ordered In0.2Al0.8P0.6Sb0.4 (Cm, #8), substitutional As on the P site (site 3 of 3), 1 in 9 | AM05 (remark: doubtful: it includes the strain energy of another functional's geometry) | substitution energy: 0.1 eV
CoCu (R-3m) | SevenNet-l3i5 (machine-learned potential) | ΔHf: 0.0 eV/atom
SnGe11Si2 (Cm) | HSE06 | theoretical largest Eg near the Fermi energy: 0.353 eV | theoretical E_gap (HOMO-LUMO): 0.353 eV
CuC2N3 (Cmcm, #63), substitutional As on the Cu site, 1 in 6 | r2SCAN+D3(BJ) | cell parameter a: 3.324 Å | cell length b: 5.761 Å | c-axis length: 16.12 Å | ⟨d⟩ from the doped site to its 2 NNs: 2.068 Å | volume change per atom: 1.249 %